Simulation summary

Crystal; Space group; Method; Result
orthorhombic Nb5W; Cmmm; r2SCAN; "imaginary part of the interband dielectric function at 0.5 eV 55; imaginary part of the interband dielectric function at 0.75 eV 18; imaginary part of the interband dielectric function at 1 eV 13; imaginary part of the interband dielectric function at 1.25 eV 14; imaginary part of the interband dielectric function at 1.5 eV 16; imaginary part of the interband dielectric function at 2 eV 21"
monoclinic Mg7Bi5; C2/m; r2SCAN+rVV10; "imaginary part of the interband dielectric function at 3 eV 25; imaginary part of the interband dielectric function at 5 eV 7.0"
orthorhombic MgRh2Ga3; Cmmm; r2SCAN; "imaginary part of the interband dielectric function at 0.5 eV 51; imaginary part of the interband dielectric function at 0.75 eV 19; imaginary part of the interband dielectric function at 1 eV 12; imaginary part of the interband dielectric function at 1.25 eV 8.6; imaginary part of the interband dielectric function at 1.5 eV 8.9; imaginary part of the interband dielectric function at 2 eV 6.3"
rhombohedral La3Mg2Zn7; R-3m; r2SCAN; "imaginary part of the interband dielectric function at 3 eV 9.5; imaginary part of the interband dielectric function at 5 eV 6.3"
monoclinic Y3Au2Si4; C2/m; r2SCAN; "imaginary part of the interband dielectric function at 3 eV 12; imaginary part of the interband dielectric function at 5 eV 9.5"
orthorhombic Ta6Nb5Au; Immm; r2SCAN; "imaginary part of the interband dielectric function at 0.5 eV 141; imaginary part of the interband dielectric function at 0.75 eV 82; imaginary part of the interband dielectric function at 1 eV 57; imaginary part of the interband dielectric function at 1.25 eV 46; imaginary part of the interband dielectric function at 1.5 eV 34; imaginary part of the interband dielectric function at 2 eV 21"
trigonal Y3Rh2Ir; P-3m1; r2SCAN; "imaginary part of the interband dielectric function at 3 eV 7.5; imaginary part of the interband dielectric function at 5 eV 11"
Ni2TiSn; Fm-3m; r2SCAN; "imaginary part of the interband dielectric function at 0.5 eV 21; imaginary part of the interband dielectric function at 0.75 eV 26; imaginary part of the interband dielectric function at 1 eV 28; imaginary part of the interband dielectric function at 1.25 eV 17; imaginary part of the interband dielectric function at 1.5 eV 9.7; imaginary part of the interband dielectric function at 2 eV 15"